Crystal  Space group  Theory  Result
CoRb₂O₃  C2/m, no. 12  r²SCAN+U  calculated density 4.02 g/cm³; E_hull (compound itself excluded from the hull) 44 meV per atom
CsCo2O(BO3)  P-62c  r2SCAN  calculated density 4.61 g/cm³; E_hull (compound itself excluded from the hull) 110 meV per atom; cohesive energy of the solid 5.16 eV per atom